Simulation summary

Q: What does HISS give for As_Al near the Al2O3/cation-terminated In0.5Ga0.5As(001) interface (3.2 Å into the amorphous Al2O3 from interface 1, the upper cation-terminated (001) face of In0.5Ga0.5As against Al2O3, at a site bonded to 4 O) (remark: one site in one model; one charge is only metastable; the same calculation in HSE06 missed its lab check)?
A: The E(+2/+1) − E_V, with E_V of In0.5Ga0.5As is 1.28 eV.